DFT results

According to r²SCAN, the Bi2Pt4Ti3Sb2(110) surface (space group I-42m, tetragonal) (top layer TiPt2Sb2, then Pt and, on the other side, top layer Pt, then Ti2Bi2) has a surface energy averaged over both terminations of 1.36 J m⁻² and an azimuthally averaged mean surface stress (tensile > 0) of 1.7 N/m. According to r²SCAN, the (10-12) surface of UPdSb (space group P63/mmc) (ending in PdSb over 2 U) has a vacuum work function of 3.6 eV.